| Formula | Space group | Functional | Result |
|---|---|---|---|
| NaCePu$_{2}$S$_{4}$ | P2/m, #10 | r²SCAN | mean Bader charge (Na) 0.86 e; mean Bader charge (Ce) 1.70 e; mean Bader charge (Pu) 1.57 e; mean Bader charge (S) -1.43 e |
| Hf$_{3}$FeN | Cmcm, #63 | r²SCAN | mean Bader charge (Hf) 1.32 e; mean Bader charge (Fe) -2.02 e; mean Bader charge (N) -1.95 e |
| CeHo$_{3}$S$_{6}$ | P2$_{1}$/m, #11 | r²SCAN | mean Bader charge (Ce) 1.90 e; mean Bader charge (Ho) 1.98 e; mean Bader charge (S) -1.31 e |
| LaRu$_{2}$AlC | Cmcm, #63 | r²SCAN | mean Bader charge (La) 1.63 e; mean Bader charge (Ru) -1.07 e; mean Bader charge (Al) 1.54 e; mean Bader charge (C) -1.04 e |
| Ta$_{3}$AuC$_{2}$ | P6$_{3}$/mmc, #194 | r²SCAN | mean Bader charge (Ta) 1.73 e; mean Bader charge (Au) -1.15 e; mean Bader charge (C) -2.03 e |
| CsVMo$_{2}$O$_{8}$ | P$\bar{3}$m1, #164 | r2SCAN+U | mean Bader charge (Cs) 0.91 e; mean Bader charge (V) 2.10 e; mean Bader charge (Mo) 2.76 e; mean Bader charge (O) -1.07 e |
| Ba$_{9}$Pb$_{3}$N$_{2}$ | P$\bar{3}$m1, #164 | r²SCAN | mean Bader charge (Ba) 1.11 e; mean Bader charge (Pb) -2.13 e; mean Bader charge (N) -1.79 e |
| Cs3B3Se10 | P-1 | r2SCAN+rVV10 | mean Bader charge (Cs) 0.81 e; mean Bader charge (B) 0.86 e; mean Bader charge (Se) -0.50 e |
| Zr2Pd2In | P42/mnm | r²SCAN | mean Bader charge (Zr) 1.61 e; mean Bader charge (Pd) -1.46 e; mean Bader charge (In) -0.30 e |
| NbNiCu | Imm2 | r²SCAN | mean Bader charge (Nb) 0.96 e; mean Bader charge (Ni) -0.55 e; mean Bader charge (Cu) -0.41 e |
| Mg$_{2}$SbSe | R$\bar{3}$m, #166 | r²SCAN | mean Bader charge (Mg) 1.63 e; mean Bader charge (Sb) -1.53 e; mean Bader charge (Se) -1.73 e |
| SrTa2O3(PO4)2 | R-3m | r²SCAN | mean Bader charge (Sr) 1.73 e; mean Bader charge (Ta) 3.12 e; mean Bader charge (P) 3.89 e; mean Bader charge (O) -1.43 e |
| CaMg$_{3}$Ge$_{2}$ | C2/m, #12 | r²SCAN | mean Bader charge (Ca) 1.41 e; mean Bader charge (Mg) 1.39 e; mean Bader charge (Ge) -2.72 e |
| IrAuSn$_{4}$ | P4/mmm, #123 | r²SCAN | mean Bader charge (Ir) -1.31 e; mean Bader charge (Au) -1.05 e; mean Bader charge (Sn) 0.59 e |
| C$_{15}$H$_{11}$BrO$_{3}$S | P$\bar{1}$, #2 | r2SCAN+rVV10 | mean Bader charge (C) 0.03 e; mean Bader charge (H) 0.07 e; mean Bader charge (O) -1.29 e; mean Bader charge (S) 2.74 e; mean Bader charge (Br) 0.03 e |
| Y$_{4}$Au$_{5}$In | P4/mmm, #123 | r²SCAN | mean Bader charge (Y) 1.76 e; mean Bader charge (Au) -1.49 e; mean Bader charge (In) 0.41 e |